Be$_{3}$HgZn$_{3}$Se$_{7}$ (R3m), using the Be$_{3}$HgZn$_{3}$S$_{7}$ cell parameters | hybrid DFT (HSE06) | average nearest-neighbour interatomic distance: 2.213 Å | avg. 1NN shell distance (Se site): 2.259 Å
PbCdSe$_{2}$ (Pmmn) | vdW-DF3-opt2 | E$_{f}$: -0.43 eV atom⁻¹